Simulation summary

HSE06 on r2SCAN geometries run on non-crystalline In-Ga oxide of metal composition In:Ga = 2:1, In atom (bonded to 5 O; 3.90 Å from the defect) at an O vacancy holding two H (charge 0; as two H on metals; the missing O was bonded to 1 In and 2 Ga; nearest metals Ga at 2.0 Å, Ga at 2.1 Å, In at 2.4 Å, In at 2.9 Å and Ga at 3.6 Å) (remark: such values missed their lab check, which had only other elements; a learned potential made the glass) finished: quadrupole coupling C_Q of ¹¹⁵In = 175 MHz
LAK on r2SCAN geometries run on non-crystalline In-Zn oxide of metal composition In:Zn = 5:1, In atom (bonded to 5 O at 2.05 to 2.28 Å), defect-free, quenched sample 5 (remark: such values missed their lab check, which had only other elements; a learned potential made the glass) finished: quadrupole coupling C_Q of ¹¹⁵In = -310 MHz
LAK on r2SCAN geometries run on amorphous In₂O₃ (a-In₂O₃), In atom (bonded to 5 O; 2.84 Å from the defect) at interstitial H (charge +1; as a hydroxyl; nearest metals In at 2.4 Å, In at 2.7 Å, In at 2.7 Å, In at 2.8 Å and In at 2.8 Å) (remark: such values missed their lab check, which had only other elements; a learned potential made the glass) finished: quadrupole coupling C_Q of ¹¹⁵In = 182 MHz